Computed values

compound & system & functional & result \\
\hline
gaseous PdCl2(tmeda) & name: dichloro(tetramethylethylenediamine)palladium & ωB97M-V//ωB97X-D3(BJ) & Cl 3p weight in the hole orbital created by vertical ionization 61 %; Pd 4d weight in the hole orbital created by vertical ionization 37 %; rms radius of the hole orbital for vertical ionization 1.9 Å \\
gaseous ScCl3(py) & name: trichloro(pyridine)scandium & ωB97M-V//ωB97X-D3(BJ) & Cl 3p weight in the hole orbital created by vertical ionization 100 %; rms radius of the hole orbital for vertical ionization 2.5 Å \\